{"compound": "ZnHgAs2P2", "space_group": "C2, monoclinic", "system": "1/1 superlattice", "method": "DFT-PBEsol", "heat of formation [eV/atom]": -0.01}
{"compound": "PdNi2", "space_group": "P-3m1, trigonal", "method": "AM05", "density of states within about 0.4 eV of the Fermi energy [states/eV per atom]": 1.472, "near-EF spin polarization [%]": -67.67, "maximum atom-resolved spin moment [μB]": 0.802}
{"compound": "cesium bromodichloride", "space_group": "R-3m, rhombohedral", "method": "DFT-r2SCAN", "average volume per atom [Å³ per atom]": 33.5}
{"compound": "MoAsP", "space_group": "Pca21, orthorhombic", "system": "2/2 superlattice", "method": "OFR2", "calculated band gap [eV]": 0.00}